DFT results

When cubic TiBaO$_3$ (P = 3 GPa) is calculated with DFT-PBE, the lattice parameter along the a axis is 4.009 angstrom, the density is 6.008 g cm⁻³, the mean nearest-neighbour (NN) spacing is 2.171 angstrom and the mean distance d$_{avg}$ of the 12 nearest atoms from the Ba site is 2.835 angstrom. As measured, TiBaO3 (E2_1 (perovskite type), Pm-3m) at ambient pressure has a = 3.98 Å. As measured, TiBaO3 (cubic, Pm-3m) at ambient pressure has a density of 6.02 g/cm³.
We ran SevenNet-l3i5 (machine-learned potential) on trigonal GaB$_3$As$_2$Sb$_2$ [P3m1, no. 156] (+1.6% strain along the [0001] axis, no transverse cell relaxation) and found that its energy difference ΔE with respect to the unstrained lattice is 2.626 meV/atom and its σ (uniaxial, tension positive) is 2.889 GPa.
We ran SevenNet-0 (machine-learned potential) on ZrTi2TaVN5 [Imm2] (-1.5% uniaxial strain along [001]) and found that its energy difference ΔE with respect to the unstrained lattice is 1.469 meV/atom and its σ (uniaxial, tension positive) is -3.081 GPa.
When cubic InTe [Fm$\bar{3}$m, no. 225] (P = 4 GPa) is calculated with PBE+D3 (remark: without LO-TO splitting), the ω$_{max}$(Γ) is 102 cm⁻¹.
When rhombohedral CoMo [R$\bar{3}$m, no. 166] (at the lattice parameters of MoRu) is calculated with DFT-PBE, the mean nearest-neighbour (NN) spacing is 2.758 angstrom and the mean distance d$_{avg}$ of the 12 nearest atoms from the Co site is 2.758 angstrom.
When monoclinic W$_2$NbTa [P2/m, no. 10] (biaxial ε$_∥$ = -1%, (001) plane) is calculated with DFT-PBE, the electronic DOS in a window of about ±0.2 eV centered on the Fermi energy is 0.666 states/eV per atom.
When orthorhombic PdLi$_2$O$_2$ [Immm, no. 71] (uniaxial strain ε = -2.25% along [010]) is calculated with MACE-MPA-0 (machine-learned potential), the energy difference ΔE with respect to the unstrained lattice is 2.027 meV/atom and the σ (uniaxial, tension positive) is -2.683 GPa.
When β-FeSO$_4$ is calculated with PBE+U, the E$_f$ is -1.86 eV atom⁻¹. Measurements on FeSO4 (phase not stated) find a formation enthalpy of -928.4 kJ/mol (298 K).
When tetragonal NiCoFe$_2$ [P4/mmm, no. 123] (biaxial ε$_∥$ = +1%, (100) plane) is calculated with MEAM (force field), the energy difference ΔE with respect to the unstrained lattice is 0.533 meV/atom and the mean biaxial stress (tension positive) is 0.769 GPa.
We ran EAM (force field) on monoclinic ZrCu [Cm, no. 8] (+2.4% biaxial strain parallel to (100), zero out-of-plane strain) (remark: doubtful: it relaxed to a cell whose proportions differ from the given one's by over 8%) and found that its energy difference ΔE with respect to the unstrained lattice is 16.13 meV/atom and its mean biaxial stress (tension positive) is 5.847 GPa.
When monoclinic MnMgOS [Cm, no. 8] is calculated with DFT-PBE, the E$_f$ is -1.37 eV atom⁻¹.
When MgO (uniaxial strain ε = +3% along [111]) is calculated with GW (G0W0@LDA), the theoretical E$_g$^dir is 7.132 eV. As measured, unstrained MgO (magnesia, Fm-3m) has a band gap of 7.8 eV.